Calculations on a Zn atom (bonded to 4 O at 1.93 to 2.07 Å) in amorphous InGaZnO4 (cooled at 270 K/ps) (defect-free, quenched sample 1) with r2SCAN (remark: such values missed their lab check; a learned potential made the glass) yield a C_Q(⁶⁷Zn) of 20.9 MHz and an EFG tensor asymmetry of 0.56.